compound; space group; case; theory; remark; result; measured
scandium(III) sulfide; Fddd; Sn_S defect (site 1 of 2), 1 in 24; HSE06; -; "calculated largest spacing between adjacent energy levels near the Fermi level 0.891 eV; calculated energy separation between the highest filled and lowest empty states 0.463 eV; total magnetic moment per cell 2 μB; largest atomic spin magnetic moment 0.543 μB"; undoped Sc2S3 (Fddd): band gap 2.8 eV
strontium stannate; R-3c; -; DD-PBE0; -; "calculated largest spacing between adjacent energy levels near the Fermi level 4.242 eV; calculated energy separation between the highest filled and lowest empty states 4.242 eV"; SrSnO3 (perovskite, Pnma): optical gap 4.06 eV
LuWO4Cl; P-1; neutral Lu vacancy, 42-atom cell; HSE06; -; "calculated largest spacing between adjacent energy levels near the Fermi level 2.261 eV; calculated energy separation between the highest filled and lowest empty states 1.700 eV; total magnetic moment per cell 1 μB; largest atomic spin magnetic moment 0.475 μB"; -
K4Hf5O12; P-3m1; V_K[0] defect (site 2 of 2), 42-atom cell; SOGGA; doubtful: the moment doesn't fit the electron count, so bands are partly filled on this k-mesh; "calculated largest spacing between adjacent energy levels near the Fermi level 3.067 eV; calculated energy separation between the highest filled and lowest empty states 0.000 eV"; -